With PBEsol, we obtain for B1 sodium iodide a unit-cell edge length a of 6.397 Å, a ρ of 3.803 g/cm³, an average nearest-neighbor distance of 3.199 Å, a minimum distance from I to its nearest neighbors of 3.199 Å and a largest I–ligand distance in the first coordination shell of 3.199 Å. Measurements on it find a = 6.473 Å (rocksalt, 298 K) and a density of 3.67 g/cm³ (nominal density).